Computed values

According to PBE+D3(BJ), trigonal VWSe4 in #164 has a magnetic moment of 0.14 μ_B/atom.
According to r²SCAN, trigonal Nb2TiHfC2N2 in #156 (+1% uniaxial strain along [11-20]) has a N(E) within ~0.2 eV of E_F of 0.199 states/eV per atom, a total energy per atom referenced to zero strain of 1.531 meV/atom and an applied uniaxial stress (σ > 0 for tension) of 4.728 GPa.
At the GGA-PBE level, tetragonal NbLaO4 in #115 (on the lattice of YNbO4) shows a ⟨d_NN⟩ of 2.143 Å and a mean La-site bond distance (CN = 4) of 2.273 Å.
At the GFN1-xTB (tight binding) level, tetragonal ordered Si0.25Ge0.75 in #115 shows a minimum optical phonon frequency ω_min at the Γ point (imaginary modes negative) of 68.92 cm-1.